Computed values

At the r2SCAN + SOC level, hole transport in ZrHf7O16 (P1) shows a maximum PF/τ at room temperature of 14 ×10¹⁰ W/(m K² s), a maximum PF/τ at 600 K of 29 ×10¹⁰ W/(m K² s) and a maximum PF/τ at 900 K of 34 ×10¹⁰ W/(m K² s).